Simulation summary

r2SCAN on HSE06 geometries predicts that a Se-for-C substitution (Se(C)) in 4H-silicon carbide (space group P63mc) (4H polytype, charge +1, spin 1/2, on the hexagonal site of C, about Cs symmetry, nucleus: C with 4 Si at 1.87 to 1.89 Å, 3.17 Å from the atom with the most spin) (remark: rough, as it's sensitive to the k-mesh; in a test radical the isotropic part was over 25% off the all-electron value) has an isotropic HFCC for ¹³C of 22.0 MHz and a dipolar ¹³C hyperfine coupling constant T (A∥ = a_iso + 2T) of 1.60 MHz.
r2SCAN on HSE06 geometries predicts that Mg on a lattice site next to O on a lattice site (Mg(C)–O(C)) in cubic diamond (carbon) (charge 0, spin 1, about Cs symmetry, nucleus: C with 4 C at 1.53 to 1.55 Å, 6.13 Å from the atom with the most spin, mean of 2 alike) (remark: the ground state is unsure; in a test radical the isotropic part was over 25% off the all-electron value) has an isotropic HFCC for ¹³C of 13.0 MHz and a dipolar ¹³C hyperfine coupling constant T (A∥ = a_iso + 2T) of 2.42 MHz.